## monoclinic ZrO2, Ni_Zr, charge -2, spin 1, about C1 symmetry, nucleus: Ni with 5 O at 1.98 to 2.27 Å, part of the defect and with the most spin
r2SCAN on HSE06 geometries results
remark: transition-metal guests' couplings missed their lab check; the orbital term is left out, and may be large
⁶¹Ni anisotropic hyperfine coupling (A∥ − A_iso)/2: 3.39 MHz